{"compound": "Zr2S3Se", "space_group": "Pmn2_1, No. 31", "system": "nanosheet, 2L", "method": "r2SCAN+D3(BJ)", "cleavage energy [J/m²]": 0.34}
{"compound": "Sc6Ru4CuAu", "space_group": "I4/mmm, No. 139", "method": "DFT (LDA)", "remark": "doubtful: it includes the strain energy of another functional's geometry", "energy of mixing from Sc3Ru2Au and Sc3Ru2Cu in the P4/mmm structure [meV/atom]": -1.423}
{"compound": "Ga3TeSeS", "space_group": "Cm, No. 8", "method": "PET-OMAD-S+D3(BJ) (machine-learned potential)", "volume [Å³ per atom]": 23.9}
{"compound": "CaZrP(001) surface", "space_group": "P4/nmm, No. 129", "system": "7.7 Å thick layer", "method": "DFT-r2SCAN", "mean distance to the nearest neighbour [Å]": 2.883, "distance between the film's outermost nuclei [Å]": 5.449, "shortest distance between two atoms [Å]": 2.805}